First-principles data

LaC8 (P6/mmm), (10-10) surface, 8.6 Å thick / DFT-LDA (remark: doubtful: it includes the strain energy of another functional's geometry) / specific surface energy 2.9 J m-2